Simulation summary

At the DFT-r2SCAN level, orthorhombic SnGeS4 [Cmmm] shows a softest optical mode frequency at q = 0 (negative if unstable) of -87.10 cm⁻¹.

At the HSEsol+SOC level, rhombohedral In5AsSb4 [R3m] (cell parameters taken from Ga5AsSb4) (remark: doubtful: the gap is so narrow that the bands may be crossed or inverted) shows a calculated band-gap energy of 0.08 eV.

According to SevenNet-l3i5 (machine-learned potential), trigonal YScZr [P3m1] has a cell volume per atom of 26.3 Å3/atom.

According to PET-OMat-S (machine-learned potential), tetragonal LiCu2VSe4 [P-42m] has a cell volume per atom of 24.2 Å3/atom.

At the DFT-PBEsol level, orthorhombic TiRuC [Pmn21] shows a room-temperature resistivity of 69.1 micro-ohm cm.

According to DFT-HSE06, trigonal RhIr2 [P-3m1] has an average DOS within approximately ±0.2 eV of the Fermi level of 0.744 states/eV per atom and an average electron speed at the Fermi level of 7.718 10⁵ m/s.

At the DFT-HSE06 level, trigonal Mg2STe [P3m1] shows a calculated band-gap energy of 2.38 eV.

At the DFT-r2SCAN level, rhombohedral InAgSSe [R-3m] shows a ΔH_f of -0.45 eV per atom.

According to PET-OMat-S (machine-learned potential), rhombohedral CoCrF6 [R-3] (remark: not the ground state) has a cell volume per atom of 12.6 Å3/atom.

At the DFT-r2SCAN level, HfZrAsP [R3m] shows a cell volume per atom of 19.1 Å3/atom.

At the DFT-HSE06 level, AuGeAs2 [C2/m] (at 5 GPa) shows a calculated band-gap energy of 0.00 eV.

At the TPSSh level, monoclinic Ag2NaInBr4 [P2/m] (cell parameters taken from K2NaInBr4) shows a calculated band-gap energy of 2.78 eV.

At the MS-B86bl level, rhombohedral Pt3C [R-3c] shows a ΔH_f of 0.44 eV per atom.

According to DFT-r2SCAN, tetragonal Al5As4Sb [I-4m2] has a calculated band-gap energy of 1.45 eV.

According to r2SCAN+D3(BJ)-ATM, cubic Cs2RbIrH6 [Fm-3m] has an effective mass of electrons of 0.75 m0.

According to rVV10, Ta2Re2S7Se [P3m1] (remark: without LO-TO splitting) has an ω_max(Γ) of 381 cm⁻¹.

According to r2SCAN+D3(BJ), KHBr2 [I4/mcm] has an effective mass of electrons of 0.35 m0.

At the DFT (LDA) level, tetragonal Nb2Pb [I4/mmm] shows a cell volume per atom of 19.2 Å3/atom.

At the v2-sregTM level, anti-ThCr2Si2-type La2BiO2 ((001)-plane biaxial strain: -1.6%) shows a calculated band-gap energy of 0.00 eV.

According to DFT-r2SCAN, hexagonal Ni6CoSb [P-6m2] has a ΔH_f of 0.01 eV per atom.

According to MACE-MPA-0 (machine-learned potential), trigonal Pb3FeNb2O9 [P-3m1] has a cell volume per atom of 13.9 Å3/atom.

At the HSE06+D3(BJ) level, monoclinic Ti2AsS2 [C2/m] shows an average DOS within approximately ±0.4 eV of the Fermi level of 0.442 states/eV per atom and a highest zone-center phonon frequency of the computed cell of 403.7 cm⁻¹.

According to SOGGA, tetragonal CaZnCl4 [I41/a] has a calculated band-gap energy of 4.43 eV.

At the SevenNet-l3i5 (machine-learned potential) level, tetragonal Li2InBr3 [P-4m2] (at 4 GPa) shows a cell volume per atom of 24.1 Å3/atom.